Simulation summary

We ran RPBE on r²SCAN geometries on one impact of a neutral 25 eV Ar atom on pristine amorphous Al₂O₃ surface (0 K slab, normal-incidence trajectory whose line lies 0.83 Å from O 1.5 Å under the top and 1.21 Å from Al 1.9 Å under the top) (remark: not checked against measurements; one trajectory, not a mean; a learned potential made the glass) and found that its lasting energy change (of the relaxed slab and whatever left it, at rest, over the untouched slab and the free projectile) is 1.58 eV.
We ran ωB97M-V//r²SCAN+rVV10 on HBr adsorbed on GaN(0001) with 3/4 of the surface Ga atoms capped by H (coverage 0.95 per nm², reacted: split into Br (on Ga) and H2 (with H from the surface, unbound), 1 Br-H bond opened) (remark: not checked against measurements; the slab has an unscreened polarization field; other products may be lower) and found that its reactive adsorption energy from the gas (negative if exothermic) is -1.57 eV.
When a palladium interstitial defect (Pdᵢ) in ordered Ga₀.₁₂₅Al₀.₈₇₅N (space group Cm, No. 8) (chemically ordered alloy) is calculated with r²SCAN with HSE06 band edges (remark: a lower state may be missing; less sure for a partly filled d or f shell; a charge may not be stable; an unsure finite-size correction; the host's gap may be too narrow), the transition level above valence band (+4/+3) is 0.05 eV and the transition level below conduction band (+4/+3) is 5.18 eV.
We ran PBE0-D3(BJ)/SMD//B3LYP-D4 with no outer waters on the aqueous equilibrium [WO3(OH)]⁻ + C2H4O3 ⇌ [WO2(C2H2O3)(OH)]⁻ + H2O (ligand, in any protonation state: glycolate) (remark: not checked against measurements, and ωB97M-V/SMD's mean absolute error on binding constants is 9.3 log units) and found that its log10 of the equilibrium constant at 25 °C is 5.9.
We ran rev-vdW-DF2 on the RhF₂ adsorbate on the RhAl(110) slab with mixed Al–Rh termination and a pre-existing Cl adlayer of 3.0 atoms/nm² (1.01 nm² of surface per periodic cell) (remark: this method missed its lab check on clean surfaces) and found that its formation energy (against Rh(s), HF(g) and H2(g)) is -0.27 eV and its change in adsorption energy from the clean surface (positive if weaker) is -0.03 eV.
When P at a vacancy trap on the Mo sublattice of molybdenum disilicide (MoSi₂) (space group I4/mmm, No. 139) (P coordinated by 7 Si and 1 Mo, vacancy formation energy included, P from PH₃ releasing H₂, removed Mo referenced to elemental Mo) is calculated with r²SCAN (remark: not checked against measurements; vacancy energies converge slowly with the cell's size in this crystal), the solution energy (without zero-point energy) is 5.91 eV and the solution energy (with zero-point energy) is 5.72 eV.
When reacted O3 (turned into ClO3 (with Cl from the slab, on Si)) on α-cristobalite SiO2(101) with 4.9 Cl per nm² (coverage 0.61 per nm²) is calculated with r²SCAN on r²SCAN+rVV10 geometries (remark: other products may be lower), the shift of the vacuum level by the adsorbate (relative to the adsorbate-free surface) is 0.04 eV.
We ran r²SCAN on 3C-SiC (F-43m) with Mg on 3.12% of the C sites (1.5×10²¹ cm⁻³) (periodic array of neutral dopants, at the undoped r2SCAN lattice, site symmetry 3m) (remark: not checked against measurements; another form is close in energy, and other methods may prefer it) and found that its mean nearest-neighbor distance of Mg is 2.268 Å, its shortest nearest-neighbor distance of Mg is 2.100 Å, its longest nearest-neighbor distance of Mg is 2.776 Å, its displacement of Mg from the lattice site is 1.38 Å, its mean nearest-neighbor distance of the replaced atom in the undoped host is 1.887 Å and its mean linear lattice strain if the cell were freed is 0.584 %.
When an O atom (bonded to C and Al; accepting 2 H bonds from O) of intact adsorbed AlMe2(OiPr) on β-Si₃N₄(0001) (6.0 OH/nm², 6.0 NH/nm²) (adsorbate coverage of 0.67 per nm²) is calculated with r²SCAN on r²SCAN+rVV10 geometries (remark: the surface is metastable, as it has a lower form), the Bader charge of O (ground state) is -1.34 e, the Bader charge of O (with the core hole, counting its charge) is -0.79 e and the adsorbate's gain of Bader electrons with the core hole (which overstates the charge transfer) is 0.13.
When silicon at the hafnium position neighboring scandium at the hafnium position (Si_Hf–Sc_Hf) in monoclinic hafnium dioxide (charge -2, spin 1/2, about C1 symmetry, nucleus: O with 1 Si at 1.68 Å, 1 Hf at 2.09 Å and 1 Sc at 2.15 Å, 1.68 Å from the atom with the most spin) is calculated with r²SCAN on HSE06 geometries (remark: in a test radical the isotropic part was over 25% off the all-electron value), the isotropic ¹⁷O hyperfine coupling a is -34.5 MHz and the axial ¹⁷O hyperfine coupling b (A∥ = a + 2b) is -8.39 MHz.
When a Ga atom (bonded to 4 O; 2.77 Å from the defect) at an O vacancy with one H 2.0 Å away (charge -1; as H on metal; the missing O was bonded to 1 In and 2 Ga; the metals nearest to the vacant site are Ga at 1.5 Å, In at 1.6 Å, Ga at 2.3 Å, Ga at 3.3 Å and Zn at 3.6 Å) in amorphous mixed oxide of indium, gallium and zinc in the atomic proportions 1:4:1 is calculated with HSE06 on r²SCAN geometries (remark: such values missed their lab check; a learned potential made the glass; metals trap two of the electrons, and in HSE06 such forms are almost never as stable as charge +1), the quadrupole coupling C_Q of ⁷¹Ga is 16.8 MHz.
We ran r²SCAN ΔSCF on r²SCAN+rVV10 geometries on a Si atom (bonded to 2 H and 2 N, and to 2 Cu of the surface) of intact adsorbed SiH2(NMe2)2 on clean (111) surface of copper (adsorbate coverage of 1.14 per nm²) (remark: not checked against measurements) and found that its core-level Si 2p3/2 binding-energy shift (relative to Si bonded to 2 H and 2 N in gaseous SiH2(NMe2)2, after adding the adsorbate-free surface's work function) is -0.68 eV, its initial-state part of the Si 2p3/2 shift (relative to Si bonded to 2 H and 2 N in gaseous SiH2(NMe2)2, after adding the adsorbate-free surface's work function) is 2.23 eV and its final-state (screening) part of the Si 2p3/2 shift (relative to Si bonded to 2 H and 2 N in gaseous SiH2(NMe2)2, after adding the adsorbate-free surface's work function) is -2.91 eV.
When a nitrogen interstitial defect (Nᵢ) in 4H-silicon carbide (4H polytype, charge state -1) is calculated with r²SCAN, the distance from N to C (the nearest C) is 1.45 Å, the stretching force constant between N and C (the nearest C) is 25.2 eV/Å², the distance from N to Si (the nearest Si) is 1.64 Å, the stretching force constant between N and Si (the nearest Si) is 29.4 eV/Å², the distance from N to Si (the 2nd nearest Si) is 1.93 Å and the stretching force constant between N and Si (the 2nd nearest Si) is 1.2 eV/Å².
When gaseous CF3C≡CH (name: 3,3,3-trifluoropropyne) is calculated with binary-encounter-Bethe (BEB) theory on G0W0 levels//ωB97X-D3(BJ) (remark: not checked against measurements), the total electron-impact ionization cross section at 200 eV is 7.64 Å², the total electron-impact ionization cross section at 500 eV is 4.91 Å² and the total electron-impact ionization cross section at 1000 eV is 3.09 Å².
When a Si dangling bond backed by three C near the nitrided SiO₂/4H-SiC interface on the polar faces (0.7 Å into the 4H-SiC from interface 1, the Si face, (0001), of 4H-SiC against nitrided SiO2, total charge 0, reaction: Si-H + HF → Si-F + H2) is calculated with r²SCAN (remark: one path at one site in one model; the products have a lower arrangement; only H's modes are counted; not checked against measurements), the zero-point correction to the forward barrier (with hydrogen) is -0.129 eV, the zero-point correction to the forward barrier (with deuterium) is -0.091 eV, the zero-point correction to the reverse barrier (with hydrogen) is -0.006 eV, the zero-point correction to the reverse barrier (with deuterium) is -0.004 eV, the zero-point correction to the reaction energy (with hydrogen) is -0.123 eV and the zero-point correction to the reaction energy (with deuterium) is -0.087 eV.
When the reaction Cl(g) → Cl(surface) on Cl adsorbed on clean Rh(111), coverage 16.1 nm⁻² (simulation cell with a 0.75 nm² cross-section parallel to the surface) is calculated with r²SCAN+rVV10 (remark: this method missed its lab check; a rebuilt layer, which a real surface needn't reach; r2SCAN+rVV10's magnetism here may be an artefact), the mean reaction energy (from zero up to this coverage) is -2.71 eV.
When a Ta atom (in Cl4Ta; bonded to 4 Cl, and to 4 Al of the surface) of the adsorbed product of the step TaCl5 → TaCl4* + Cl* on clean (111) surface of aluminum (adsorbate coverage of 0.91 per nm²) is calculated with PBEsol ΔSCF on r²SCAN+rVV10 geometries (remark: its lab check passed, but had no case like this; its calibration, in a metal, may not carry over; the product may have lower forms; less sure for a transition metal in a compound), the core-level Ta 4f7/2 binding energy (from the Fermi level, calibrated to one measured line) is 23.61 eV.
We ran RPBE on interstitial F at the Σ3 (111)[1-10] symmetric tilt grain boundary in CsCl-type NiAl (one solute atom per 0.57 nm²) (remark: not checked against measurements) and found that its segregation energy from an interstitial site in bulk NiAl (negative if bound) (most stable site) is -1.50 eV.
We ran HSE06-D3(BJ)//r²SCAN+rVV10 on the etch step (*Si)GeF3 + HF(g) → *SiH + GeF4(g) (HF breaking the last Ge-Si back bond; once the site has reacted with 2 HF) on Si0.5Ge0.5(100)-(2×1), with one H on each dimer atom (at the Ge that starts bonded to F at 1.73, F at 1.75, F at 1.75 and Si at 2.39 Å, whose 2.39 Å bond breaks, 1.22 nm² cell) (remark: not checked against measurements; one random arrangement of the alloy) and found that its adsorption energy before reaction (negative if bound) is -0.37 eV.
When gaseous GaMe2(iPr-amd) (name: (N,N'-diisopropylacetamidinato)dimethylgallium) is calculated with ωB97M-V//ωB97X-D3(BJ), the N 2p share of the orbital emptied by vertical ionization is 86 %, the C 2p share of the orbital emptied by vertical ionization is 8 % and the root-mean-square radius of the orbital emptied by vertical ionization is 1.9 Å.
When a polar Pca2_1 Hf₀.₅Zr₀.₅O₂(001) slab between the (110) faces of two tungsten electrodes shorted together (8 cation planes thick, ordered alloy, bcc W strained to fit the film, abrupt single-domain model, polarization counted from cubic fluorite, with Mo in place of all the outermost cations and 1 O added for each outermost cation at its top interface, polarized away from the top interface) is calculated with LDA on r²SCAN+rVV10 geometries (remark: not checked against measurements; sensitive to spin), the shift of the top interface's electron barrier from the stoichiometric interface's is 0.61 eV.
We ran rev-vdW-DF2 on SiH₂Cl₂* dissociation to SiH₂Cl* + Cl* on the (111) face of Si-terminated CoSi₂ carrying 0.7 diisopropyl-diazabutadiene per nm² (1.49 nm² cell, iPr-dad: 1,4-diisopropyl-1,4-diazabutadiene) (remark: not checked against measurements) and found that its reaction energy (each species adsorbed separately) is -0.89 eV.
When the reaction SiCl2* → SiCl* + Cl* on Co/Si-terminated CoSi(100) precovered with 10.2 O per nm² (1.17 nm² cell) is calculated with optB88-vdW//rev-vdW-DF2 (remark: the same calculation in rev-vdW-DF2 missed its lab check on clean surfaces' barriers; the surface itself rearranges; the layer rearranges into a lower form than its reference; the saddle has no imaginary mode on a rigid slab; counts from the reactant's rearranged layer; may include a further rebuilding of the surface; the top lies below the separated reactants or products), the activation barrier from the adsorbed reactant is -0.01 eV.
When the reaction Mo(N(CH3)2)4* → Mo(CH3NCH2)(N(CH3)2)3* + H* on Mo(321) precovered with 3.0 N(CH3)2 per nm² (1.67 nm² of surface per periodic cell) is calculated with rev-vdW-DF2, the C-H distance in the transition state (breaking bond) is 1.48 Å, the magnitude of the transition state's imaginary frequency (rigid slab) is 951 cm-1, the net Bader charge on the adsorbate in the transition state is -1.20 e and the zero-point correction to the forward barrier is -0.16 eV.
When the gas-phase reaction VOCl₃ + (CH₃)₃CNH₂ → VO((CH₃)₃CNH)Cl₂ + HCl is calculated with ωB97M-V//ωB97X-D3(BJ) (remark: this method missed its lab check on activation energies), the activation enthalpy at 298 K (from separated reactants, singlet path) is 44.8 kJ/mol.
We ran r²SCAN on a Zn atom (bonded to 5 O; to 4 O without the defect; 3.73 Å from the defect) at an O vacancy holding two H (charge 0; as two H on metals; the missing O was bonded to 1 Ga and 3 Zn; nearest metals Ga at 1.6 Å, Zn at 2.1 Å, Zn at 2.2 Å, Zn at 3.0 Å and Zn at 3.5 Å) in amorphous Ga-Zn-O with Ga:Zn = 1:5 (remark: not checked against measurements; a learned potential made the glass; includes a lasting rearrangement of the glass; with the core hole its sign may differ) and found that its initial-state Zn 1s binding-energy shift (relative to its element's mean in the defect-free film) is -0.27 eV and its initial-state Zn 1s binding-energy shift (relative to the same atom without the defect) is -0.31 eV.
When the band of the Si-Cl stretch of Cl bonded to Si (one mode per cell) at the reacting site after the step BCl3(g) → BCl2* + Cl* (at the two atoms of one dimer (bare Si and bare Si)) on otherwise H-covered Si(001)-2×1 (2.4 nm² cell) is calculated with r²SCAN+rVV10 (remark: the product may have lower forms), the harmonic wavenumber is 524 cm-1.
When the reaction Si-O + HCl → Si-Cl + H-O of one molecule with one Si-O bond in a-Si₄O₅N₂ (one site picked for a low-lying TS, d(Si–O) = 1.63 Å, ∠Si–O–Si = 131°, attacked Si bound to 3 O + 1 N, leaving O to 2 Si) is calculated with PBE0-D3(BJ) on r²SCAN+rVV10 geometries (remark: the same calculation in r2SCAN+rVV10 missed its lab check on reaction energies; a learned potential made the glass; the attacked bond doesn't fully break), the reaction energy (from the free gas and the empty glass, negative if favourable) is 0.37 eV.
We ran rev-vdW-DF2 on HI* → H* + I* on Si-terminated tetragonal WSi₂(112) with 14.5 preadsorbed O atoms per nm² (1.24 nm² of surface per periodic cell) (remark: this method missed its lab check on clean surfaces' barriers; the surface itself rearranges; the layer rearranges into a lower form than its reference; the layer has a lower arrangement that the search missed; the barrier may be too high, as the path starts above the reactants' lowest state; the layer rearranges into a higher form than its reference, and a lower one may exist; may include a further rebuilding of the surface) and found that its reverse activation barrier from the separately adsorbed products is 2.71 eV.
We ran HSE06 on r²SCAN geometries on an O atom (bonded to 1 In, 1 Ga and 1 Zn at 1.83 to 2.14 Å) in amorphous In-Ga-Zn oxide (In:Ga:Zn = 1:2:1) (defect-free, quenched sample 5) (remark: such values missed their lab check; a learned potential made the glass) and found that its quadrupole coupling C_Q of ¹⁷O is 2.94 MHz.
We ran HSE06 on r²SCAN geometries on lead impurity on a germanium site at a pure-edge Lomer dislocation in germanium (Ge) (space group Fd3̄m, No. 227) (Burgers vector 1/2⟨110⟩, line along ⟨110⟩, glide plane (001), core structure: 5/7 ring, one defect per 16.1 Å of line) (remark: not checked against measurements; an electronic state is unsure; the crystal between the cell's cores is strongly sheared) and found that its most stable charge state (at the core, Fermi level 12% of the way up the gap) is 0.00 e and its most stable charge state (in the bulk, Fermi level 12% of the way up the gap) is 0.00 e.
When scandium at the gold position (Sc_Au) in purple gold (AuAl₂) (space group Fm3̄m, No. 225) (chemical potentials bounded by the elemental phases or spontaneous vacancy formation, competing compounds not considered) is calculated with optB86b-vdW on r²SCAN geometries (remark: not checked against measurements), the solution energy (Au-rich, Sc from bulk Sc) is 2.96 eV and the solution energy (Al-rich, Sc from bulk Sc) is 1.64 eV.